DFT results

r2SCAN+U predicts that CaNi(SO₄)₂ (C2/m, #12) has a largest atomic moment of 1.73 μB, a magnetisation of 0.00 T and a lead of parallel spins over the best other order of -2 meV per magnetic atom.
r2SCAN meta-GGA gives BiCo2O6 (P42/mnm) a largest atomic moment of 1.22 μB, a magnetisation of 0.35 T, a size of the spin polarisation at Fermi level of 6 % and a lead of parallel spins over the best other order of 28 meV per magnetic atom.
r2SCAN+rVV10 predicts that Cs₂VSe₃ (Cmcm, #63) (remark: the magnetic order is undecided) has a largest atomic moment of 1.11 μB, a magnetisation of 0.06 T and a lead of parallel spins over the best other order of 0.0 meV per magnetic atom.
r2SCAN meta-GGA gives FeCoAl (P3m1, #156) a largest atomic moment of 2.81 μB, a magnetisation of 1.11 T, a size of the spin polarisation at Fermi level of 38 % and a lead of parallel spins over the best other order of 11 meV per magnetic atom.
r2SCAN meta-GGA predicts that Fe₄GeAs₃ (Pm, #6) has a largest atomic moment of 2.14 μB, a magnetisation of 0.00 T, a size of the spin polarisation at Fermi level of 0.00 % and a lead of parallel spins over the best other order of -68 meV per magnetic atom.
PBE0 gives Sr7Mg16VO24 (P1) (remark: the magnetic order is undecided) a largest atomic moment of 2.13 μB and a magnetisation of 0.06 T.
r2SCAN meta-GGA gives NiAu (P4/nmm) (remark: the magnetic order is undecided) a largest atomic moment of 0.78 μB, a magnetisation of 0.00 T, a size of the spin polarisation at Fermi level of 0.00 % and a lead of parallel spins over the best other order of -2 meV per magnetic atom.
r2SCAN+U predicts that TbCrTeO6 (P-31c) (remark: 4f moments left out) has a largest atomic moment of 2.43 μB, a magnetisation of 0.00 T and a lead of parallel spins over the best other order of -5 meV per magnetic atom.